Simulation summary

Y5Tl3 intermetallic (P63/mcm); DFT (r2SCAN); resistivity–mean free path product along the worst axis: 38.3 ×10⁻¹⁶ Ω m²
Y2CoNi intermetallic (Amm2); DFT (r2SCAN); average Y Bader charge: 1.48 e; average Co Bader charge: -1.42 e; average Ni Bader charge: -1.53 e
Li2RbBN2 (I4/mmm); r2SCAN + SOC; VB spin splitting: 0.00 meV; VB spin-splitting coefficient α: 0.00 eV Å; conduction-electron spin splitting: 0.00 meV; spin-splitting coefficient αCB: 0.00 eV Å
spinel Fe2CdO4; r2SCAN+U; me* (DOS): 18 mₑ; effective DOS Nc (T = 300 K): 1.9e+21 cm⁻³; splitting between the lowest CB and the next like-spin CB: 0.00 eV; valence-band hole effective mass: 2.8 mₑ; mh* (DOS): 8.7 mₑ; Nv at 300 K: 6.5e+20 cm⁻³